First-principles data

With MACE-MPA-0 (machine-learned potential), we obtain for rock salt indium(III) arsenide a polycrystalline longitudinal sound velocity of 3.837 km s⁻¹, a S-wave velocity of the polycrystalline material of 1.998 km s⁻¹ and a θ$_D$ from elastic constants of 232.7 K. In experiments on InAs (F-43m), the longitudinal speed of sound is 4.2 km/s and the transverse speed of sound is 2.35 km/s. In experiments on InAs (sphalerite, F-43m), the Debye temperature is 249 K.